{"formula": "Al2 Ga1 N3", "sg": "Cc, monoclinic", "xc": "DFT (r2SCAN)", "elastic constant (C46) [GPa]": -53.1}
{"formula": "Bi3 Nb1 O7", "sg": "C2221, orthorhombic", "xc": "DFT (r2SCAN)", "powder d [pm/V]": 0.21, "largest d with pump and harmonic polarised alike [pm/V]": 0.28, "Miller ratio [pm/V]": 0.001}